rhombohedral RaB2H6 (#160) / PET-MAD-S 1.6 (machine-learned potential) / volume 12.7 Å³ per atom
hexagonal ScMoSnN (#186) / DFT-PBEsol / volume 15.2 Å³ per atom
monoclinic Tl2SnZn2Te4 (#12) / DFT-r2SCAN / volume 32.2 Å³ per atom
monoclinic Rb2AuCuSe2 (#12), ε_[001] = -2%, uniaxial / r2SCAN+D3(BJ)-ATM+SOC / volume 33.0 Å³ per atom
orthorhombic Hg2MgSe2Te (#71) / DFT-PBEsol / volume 23.7 Å³ per atom
ε-Ni3N, under biaxial strain of +2.4% in the (10-10) plane / DFT-r2SCAN / volume 9.8 Å³ per atom
MoPtAl2 (P4/mmm), -1% biaxial strain in the (001) plane / DFT-r2SCAN / volume 14.6 Å³ per atom
tetragonal BaIrGe (#129), under biaxial strain of -3% in the (001) plane / SevenNet-0 (machine-learned potential) / volume 28.6 Å³ per atom